1. monoclinic BaGe(AsO4)2 in No. 12: r²SCAN shifted to the HSE06 gap lowest photon energy with direct absorption coefficient α_dir ≥ 1 μm⁻¹ 5.36 eV, calculated E_onset − Eg 0.28 eV, lowest photon energy with direct absorption coefficient α_dir ≥ 10 μm⁻¹ 6.46 eV, direct optical absorption coefficient α at λ = 589 nm 0.00 per μm, theoretical maximum power conversion efficiency of a 0.5 μm thick solar cell from direct absorption 0.0 %